Computed values

Formula & Symmetry & expt. & Method & Result \\
\hline
cubic Nb$_{4}$Co$_{3}$NiSn$_{4}$ & P$\bar{4}$3m, No. 215 & - & r2SCAN & volumetric mass density 8.57 g/cm3; energy relative to competing phases 27 meV per atom; cohesive energy (E$_{coh}$) 5.03 eV per atom; total DOS at the Fermi energy 0.54 per eV per atom \\
HfOS & P213 & - & r2SCAN+rVV10 & volumetric mass density 8.28 g/cm3; energy relative to competing phases -19 meV per atom; cohesive energy (E$_{coh}$) 7.06 eV per atom \\
Bi$_2$AlTi$_7$O$_2$ & I4/mmm & - & r2SCAN & volumetric mass density 6.83 g/cm3; cohesive energy (E$_{coh}$) 4.96 eV per atom; total DOS at the Fermi energy 0.587 per eV per atom \\
FrUO3F & Imma & - & r2SCAN+D4 & volumetric mass density 6.39 g/cm3 \\
monoclinic Na$_{5}$Ta$_{12}$N$_{20}$ & C2/m, No. 12 & - & r2SCAN & volumetric mass density 9.68 g/cm3; energy relative to competing phases 76 meV per atom; cohesive energy (E$_{coh}$) 6.44 eV per atom; total DOS at the Fermi energy 0.24 per eV per atom \\
rhombohedral La$_{2}$Th$_{3}$Ge$_{5}$ & R$\bar{3}$m, No. 166 & - & r2SCAN & volumetric mass density 7.62 g/cm3; energy relative to competing phases 73 meV per atom; cohesive energy (E$_{coh}$) 5.36 eV per atom; total DOS at the Fermi energy 0.68 per eV per atom \\
monoclinic CsScTe$_{4}$ & C2/c, No. 15 & - & r2SCAN+rVV10 & volumetric mass density 5.08 g/cm3; energy relative to competing phases 130 meV per atom; cohesive energy (E$_{coh}$) 3.39 eV per atom \\
Be2SnSiAs4 & Pc & - & r2SCAN & volumetric mass density 4.68 g/cm3; cohesive energy (E$_{coh}$) 3.61 eV per atom \\
Na4Pt3Bi2 & P-62m & - & r2SCAN & volumetric mass density 8.91 g/cm3; energy relative to competing phases 116 meV per atom; cohesive energy (E$_{coh}$) 3.22 eV per atom; total DOS at the Fermi energy 0.41 per eV per atom \\
Bi2Hf4N3 & R-3m & - & r2SCAN & volumetric mass density 12.48 g/cm3; cohesive energy (E$_{coh}$) 6.20 eV per atom; total DOS at the Fermi energy 0.308 per eV per atom \\
tetragonal CuZnBeAlTe$_{4}$ & I$\bar{4}$, No. 82 & - & r2SCAN & volumetric mass density 5.31 g/cm3; energy relative to competing phases 7 meV per atom; cohesive energy (E$_{coh}$) 3.19 eV per atom \\
orthorhombic Lu$_{7}$Pt$_{16}$Cu$_{7}$BeZn & Imm2, No. 44 & - & r2SCAN & volumetric mass density 16.08 g/cm3; energy relative to competing phases 42 meV per atom; cohesive energy (E$_{coh}$) 5.67 eV per atom; total DOS at the Fermi energy 0.14 per eV per atom \\
tetragonal Nb$_{3}$Ge & P4/mmm, No. 123 & Nb3Ge (β-W type, Pm-3n): density 8.47 g/cm³ (X-ray density) & r2SCAN & volumetric mass density 8.30 g/cm3; cohesive energy (E$_{coh}$) 6.12 eV per atom; total DOS at the Fermi energy 0.671 per eV per atom \\
orthorhombic MgGaAsSe & Pmn2$_{1}$, No. 31 & - & PBEsol & volumetric mass density 4.21 g/cm3; energy relative to competing phases 95 meV per atom \\
monoclinic Mg$_{2}$Cd$_{8}$Be$_{10}$Se$_{15}$S$_{5}$ & Pc, No. 7 & - & r2SCAN+rVV10 & volumetric mass density 4.70 g/cm3; energy relative to competing phases 55 meV per atom; cohesive energy (E$_{coh}$) 3.65 eV per atom \\
monoclinic K$_{3}$Sc$_{8}$S$_{12}$ & P2/m, No. 10 & - & r2SCAN & volumetric mass density 2.82 g/cm3; cohesive energy (E$_{coh}$) 5.14 eV per atom; total DOS at the Fermi energy 0.293 per eV per atom \\